Simulation summary

Compound & Case & Theory & Remark & Molecular adsorption energy (negative if bound) [eV] \\
\hline
amorphous WO3 with 4.1 OH per nm² (a model of tungsten's native oxide) & MoCl5 adsorbed on a full inhibitor layer of bis(dimethylamino)dimethylsilane (bound by SiMe2(NMe2)2 + 2 H* → SiC4H13N* + C2H7N; 2.0 per nm²), 1.46 nm² cell & r2SCAN+rVV10 & not checked against measurements; one patch of a glass that a learned potential made; other bonds change too & -0.68 \\